We ran DFT-r2SCAN on the (110) MnCu2Ga surface (Fm-3m, cubic) (6.2 Å slab) (remark: doubtful: it includes the strain energy of another functional's geometry) and found that its surface energy is 1.35 J/m². When a sheet of LuOBr (R-3m) (1 layer) is calculated with HSE06+D3, the theoretical VBM–CBM gap is 5.16 eV.